First-principles data

We ran r²SCAN on tetragonal Ca2CoSn8 (P4/mmm) and found that its EFG tensor eigenvalue Vzz for Ca is 0.61 ×10²¹ V/m², its quadrupole asymmetry parameter for calcium is 0.00, its magnitude of the Ca quadrupole coupling constant is 0.604 MHz, its highest nuclear quadrupole resonance frequency of calcium is 0.129 MHz, its EFG tensor eigenvalue Vzz for Co is 0.18 ×10²¹ V/m² and its quadrupole asymmetry parameter for cobalt is 0.00.